At the PBE level, a B atom occupying a Si lattice site (B_Si) in zinc silicate (I-42d) (on 1 of 4 sublattice sites) shows a substitution energy of 3.6 eV.
At the LAK level, Sb substituting for Ge (next to 2 Si and 2 Sn) in SnSi2Ge3 (Cm) (under +2.4% of biaxial strain in the (001) plane, 1 in 15) (remark: doubtful: it includes the strain energy of another functional's geometry) shows a substitution energy of 0.9 eV.